Calculated properties

* polar Pca2₁ phase of ZrO2 with 6.25 cat.% La and compensating vacancies on 1.56% of O sites, coherent with the (001) plane of the polar phase at -2% biaxial strain, in its own most stable orientation, one SQS supercell (Zr30La2O63): r2SCAN+rVV10 Bader charge of La (average) 2.14 e, Bader charge of Zr (average) 2.68 e, Bader charge of O (average) -1.34 e
* near-interface Si_Hf in an a-HfO2/a-InGaZn4O7 stack, 5.4 Å deep in the a-HfO2 layer measured from interface 1, bonded to 7 O: HISS (remark: one site in one model; shallow levels aren't counted) q for E_VBM ≤ E_F ≤ E_CBM in a-InGaZn4O7 0.00 e
* NH2N* → NH2* + N* on Ir(100): RPBE//rev-vdW-DF2 (remark: not checked against measurements) ΔE of reaction with adsorbates at infinite separation -1.01 eV
* Zn-Ge codoped zincblende AlN with 4.17% and 4.17% of the cations replaced, respectively, relaxed lattice parameters and positions (zero stress), one Al44Zn2Ge2N48 SQS, no configurational averaging: r²SCAN (remark: not checked against measurements) ΔE vs. wurtzite (B4) 50.6 meV per formula unit
* (001)-oriented polar orthorhombic Hf0.5Zr0.5O2 (space group Pca2_1) between short-circuited titanium-terminated TiN(111) electrodes, 8 cation planes thick, ordered alloy, rock-salt TiN strained to fit the film, abrupt single-domain model, polarization counted from cubic fluorite, with Al in place of the metal of the electrode's first plane at its top interface, polarized away from the top interface, planes counted from the interface that the polarization points away from: r2SCAN+rVV10 (remark: not checked against measurements; the film became distorted at an interface) electronic density of states D(E_F) in cation layer 1 0.20 per eV per cation, electronic density of states D(E_F) in cation layer 2 0.012 per eV per cation, electronic density of states D(E_F) in cation layer 3 0.0014 per eV per cation, electronic density of states D(E_F) in cation layer 4 0.00037 per eV per cation, electronic density of states D(E_F) in cation layer 5 0.0014 per eV per cation, electronic density of states D(E_F) in cation layer 6 0.016 per eV per cation
* clean (10-10) surface of wurtzite ZnO, C atom (in C5HF6O2; bonded to H and 2 C) of reacted hexafluoroacetylacetone (enol) (split into C5HF6O2 (on Zn) and H (on O)), adsorbed at a surface density of 0.75 × 10¹⁴ per cm²: HSE06 ΔSCF on r2SCAN+rVV10 geometries (remark: not checked against measurements; other products may be lower) C 1s XPS chemical shift with respect to gaseous hfacH (C bonded to H and 2 C) -1.86 eV
* isolated Hf adatom on Pt(111): transition-state theory on RPBE with r2SCAN+rVV10's prefactor (remark: the same calculation in r2SCAN+rVV10 missed its lab check on barriers) hopping rate per path in the easiest direction at 25 °C 2.4e+09 s⁻¹, hopping rate per path in the easiest direction at 100 °C 9.5e+09 s⁻¹, hopping rate per path in the easiest direction at 250 °C 4.6e+10 s⁻¹, hopping rate per path in the easiest direction at 400 °C 1.1e+11 s⁻¹
* gas-phase protonolysis CrO2Cl2 + CH3CH(CH3)OH → CrO2(CH3CH(CH3)O)Cl + HCl: transition-state theory with Eckart tunneling on ωB97M-V//ωB97X-D3(BJ) (remark: this method missed its lab check on rates) log10 of the high-pressure-limit rate constant (cm³ molecule⁻¹ s⁻¹) at 100 °C -22.5, log10 of the high-pressure-limit rate constant (cm³ molecule⁻¹ s⁻¹) at 200 °C -21.0, log10 of the high-pressure-limit rate constant (cm³ molecule⁻¹ s⁻¹) at 300 °C -20.0, log10 of the high-pressure-limit rate constant (cm³ molecule⁻¹ s⁻¹) at 400 °C -19.3
* bixbyite In2O3 (Ia-3), In-site Zn adjacent to In-site Mo, lowest formation energy configuration for each q: HSE (remark: the supercell may bias an open shell's anisotropy; not checked against measurements) Fermi level above E_V at which the stable charge state changes between +2 and +1, for a hydrostatic volume change of -1.5% 1.932 eV, Fermi level above E_V at which the stable charge state changes between +2 and +1, for a hydrostatic volume change of +1.5% 1.993 eV, charge transition level ε(+2/+1) relative to the VBM at -2% biaxial strain in the (001) plane, most favorable defect orientation 1.909 eV, charge transition level ε(+2/+1) relative to the VBM at +2% biaxial strain in the (001) plane, most favorable defect orientation 2.019 eV, CTL (+2/+1) from the valence band edge at -1% strain, [110] uniaxial loading, most favourable orientation 1.954 eV, CTL (+2/+1) from the valence band edge at +1% strain, [110] uniaxial loading, most favourable orientation 1.985 eV
* Mo(110) + 0.5 ML O (3-fold hollow, 2×1), one impact of a neutral 15 eV Ar atom, incident normally, aim point 0.1 Å from the uppermost atom, O, path passing O 1.1 Å above the top at 0.10 Å and Mo at the top at 1.65 Å, slab at 0 K, depth is distance below the host's highest atom, negative above it: r2SCAN molecular dynamics (remark: one trajectory, not a mean) E_kin,proj(t = 1.3 fs) 15.02 eV, E_kin,proj(t = 8.9 fs) 14.87 eV, E_kin,proj(t = 16.7 fs) 13.37 eV, E_kin,proj(t = 25.7 fs) 6.30 eV, E_kin,proj(t = 27.9 fs) 4.37 eV, E_kin,proj(t = 55.3 fs) 0.16 eV
* amorphous gallium zinc oxide with an atomic Ga:Zn ratio of 5:1, O atom (bonded to 3 Ga and 1 Zn; 3.95 Å from the defect) at an O vacancy (charge 0; the missing O was bonded to 3 Ga; nearest metals Ga at 1.5 Å, Ga at 1.6 Å, Ga at 2.3 Å, Ga at 3.4 Å and Ga at 3.4 Å): LAK on r2SCAN geometries (remark: such values missed their lab check; a learned potential made the glass) ¹⁷O C_Q 3.34 MHz
* amorphous In-Ga oxide (In:Ga = 1:2), In atom (bonded to 5 O at 2.06 to 2.46 Å), defect-free, quenched sample 5: r2SCAN with semicore states (remark: such values missed their lab check, which had only other elements; a learned potential made the glass) ¹¹⁵In NQCC (C_Q) -91 MHz
* tmeda adsorbed on Al-terminated NiAl(100), tmeda: tetramethylethylenediamine: detailed balance with unit sticking on rev-vdW-DF2 (remark: this method missed its lab check on binding energies) log₁₀ of the desorption rate coefficient in s⁻¹ at 200 °C 1.8, log₁₀ of the desorption rate coefficient in s⁻¹ at 300 °C 4.9, log₁₀ of the desorption rate coefficient in s⁻¹ at 400 °C 7.0
* clean InAs(110) surface, reaction Sn (adatom) + In (top layer) → Sn (top layer) + In (adatom) (incorporation of an adatom), cell cross-section 1.57 nm² parallel to the surface: HSE06-D3(BJ)//r2SCAN+rVV10 (remark: not checked against measurements) energy of incorporation, negative when favorable -0.50 eV
* surface reaction CH2OH_ads → CHOH_ads + H_ads on RuAl(110), Al/Ru termination: harmonic transition-state theory on RPBE//rev-vdW-DF2 log10 k_f(200 °C) in s⁻¹ 12.8, log10 k_f(300 °C) in s⁻¹ 12.8, log10 k_f(400 °C) in s⁻¹ 12.9, log10 of the backward rate constant in site⁻¹ s⁻¹ at 300 °C and unit coverages 7.1
* amorphous indium gallium oxide with an atomic In:Ga ratio of 1:1, O atom (bonded to 3 In; 2.70 Å from the defect) at an O vacancy with one H 3.7 Å away (charge -1; as H on metal; the missing O was bonded to 1 In and 2 Ga; the metals nearest to the vacant site are In at 1.5 Å, In at 2.0 Å, In at 2.4 Å, In at 3.3 Å and Ga at 3.3 Å): LAK on r2SCAN geometries (remark: such values missed their lab check; a learned potential made the glass; it may ionize in a larger cell; metals trap two of the electrons, and in HSE06 such forms are almost never as stable as charge +1) ¹⁷O C_Q 4.55 MHz
* gas-phase oxidative addition Ir(MeCp) + GeH4 → IrH(GeH3)(MeCp): ωB97X-D3(BJ) d(Ge–H) of the broken bond in the product 2.71 Å, BO_Mayer(Ge–H) of the broken bond in the product 0.05, product Ir-Ge bond length (bond formed by the reaction) 2.42 Å, Ir–Ge Mayer bond order in the product (new bond) 0.94, product Ir-H bond length (bond formed by the reaction) 1.61 Å, Ir–H Mayer bond order in the product (new bond) 0.90
* subsurface interstitial N beneath the Mo/Si-terminated tetragonal MoSi2(110) surface, 1.9 N nm⁻², minimum-energy subsurface site no deeper than 2.15 Å: rev-vdW-DF2 (remark: a host atom moved far off its site) maximum host-atom displacement 1.33 Å, host-lattice strain energy 1.57 eV
* Si2H6/HfSi(210) (Si termination, lattice parameters b < c < a): RPBE//rev-vdW-DF2 (remark: the same calculation in rev-vdW-DF2 missed its lab check on binding energies; an adsorbate has partly split) harmonic Gibbs free energy of adsorption at 10 Pa and 200 °C 0.34 eV, harmonic Gibbs free energy of adsorption at 10 Pa and 300 °C 0.62 eV, harmonic Gibbs free energy of adsorption at 10 Pa and 400 °C 0.89 eV
* a shorted capacitor of wurtzite ZnO (0001) between N-ended MoN(0001) electrodes, 8 cation planes thick, NiAs-type MoN strained to fit the film, abrupt single-domain model, planes counted from the interface that the polarization points away from: r2SCAN+rVV10 (remark: not checked against measurements; an electrode reconstructed) local cation–anion polar displacement normal to the interface at cation plane 1 0.18 Å, local cation–anion polar displacement normal to the interface at cation plane 2 0.50 Å, local cation–anion polar displacement normal to the interface at cation plane 3 0.58 Å, local cation–anion polar displacement normal to the interface at cation plane 4 0.60 Å, local cation–anion polar displacement normal to the interface at cation plane 5 0.61 Å, local cation–anion polar displacement normal to the interface at cation plane 6 0.62 Å
* •C≡Si_3 centre near the polar-face 4H-SiC/SiO2 interface, 0.8 Å into the 4H-SiC from interface 2, the C face, (000-1), of 4H-SiC against SiO2, total charge +1, reaction: among the atoms of C-H + H on an anion, a step that breaks O-H and forms C-H: r2SCAN + harmonic transition-state theory (remark: one path at one site in one model; a more direct path may be much lower; the reactants have a lower arrangement; only H's modes are counted; no tunnelling; the same calculation in HSE06 missed its lab check) forward kinetic isotope effect, k_H/k_D, at 125 °C 4.2, forward kinetic isotope effect, k_H/k_D, at 400 °C 2.5
* α-cristobalite SiO2(101) with 4.9 Cl per nm², Ga atom (in C2H6Ga; bonded to 2 C, and to Cl of the surface) of reacted GaMe3 (split into C2H6ClGa (with Cl from the slab, with no bond to the surface) and CH3 (on Si)), coverage 0.61 per nm²: HSE06 ΔSCF on r2SCAN+rVV10 geometries (remark: not checked against measurements; other products may be lower) chemical shift of the Ga 2p3/2 binding energy referenced to Ga bonded to 3 C in trimethylgallium (TMG) vapor 0.33 eV
* diffusion of the interstitial O along the Σ11 (113)[1-10] symmetric tilt grain boundary in L12 Al3Sc: RPBE (remark: not checked against measurements) energy barrier to migration along [1-10] 0.99 eV, energy barrier to migration along [33-2] 1.35 eV, minimum migration barrier over directions, relative to the bulk value 0.47 eV, migration barrier in the easiest direction minus the bulk's, plus the segregation energy -0.52 eV
* MgO (Fm-3m), Sn on Mg's site, neutral: PBEsol (partly with r2SCAN force constants) + T-matrix (remark: not checked against measurements) lowest-lying phonon scattering resonance frequency, phase-shift derived, sharp or broad 3.7 THz